First-principles data

According to PBE+U, TiSiO4 (titanium orthosilicate) in F-43m, cubic (initial space group F-43m) has a bulk modulus of 107 GPa. At the GGA-PBEsol level, TaNb2P3 in Fdd2 (remark: doubtful: it includes the strain energy of another functional's geometry) shows a formation energy of -1.08 eV per atom. At the PET-OMat-S (machine-learned potential) level, CsCl-type RuSi in Pm-3m (remark: without LO-TO splitting) shows a highest zone-center phonon of 230 cm⁻¹. According to MEAM (force field), L10 titanium aluminide has a volume of 16.5 Å³ per atom. At the GGA-PBEsol level, S in P3121 (remark: without LO-TO splitting) shows a highest zone-center phonon of 473 cm⁻¹. Experimentally, S (orthorhombic (rhombic), Fddd) has a highest zone-centre phonon of 477 cm⁻¹ (100 K, Raman-active Ag internal mode, Raman scattering). At the PBE+D3 level, ordered Ga0.4Al0.6As in I-4m2, tetragonal (at p = 6 GPa) shows a hole mass (harmonic mean over directions) of 0.201 m_e. According to HSE06, rock-salt sodium iodide has a calculated smallest direct gap of 4.572 eV. Experimentally, it has a band gap of 5.8 eV. At the PBE+D3(BJ) level, PbSiP2 in R3m (+1.6% biaxial strain in the (0001) plane) shows an energy relative to the unstrained cell of 4.944 meV/atom and a mean in-plane stress, positive in tension of 1.886 GPa. According to GGA-PBE, BiFe2AlO6 in R3, rhombohedral (biaxially strained by -1.5% in the (0001) plane) has a lattice constant a of 5.176 Å, a lattice constant c of 14.37 Å, a density of 6.628 g/cm³, a mean distance to the nearest neighbour of 1.969 Å, a shortest distance from Al to its first shell of neighbours of 1.943 Å and a longest distance from Al to its first shell of neighbours of 1.948 Å. At the r²SCAN0 level, PbCd5S3Se3 in Cm, monoclinic shows a calculated band gap of 2.50 eV. At the rigid-ion Morse (force field) level, Cu2MgSiO4 in P-3m1 shows a volume of 11.0 Å³ per atom. According to GGA-PBE, Sc4AlN5 in R-3m (-1.2% biaxial strain in the (0001) plane) (remark: doubtful: the gap is so narrow that the bands may be crossed or inverted) has a calculated band gap of 0.13 eV.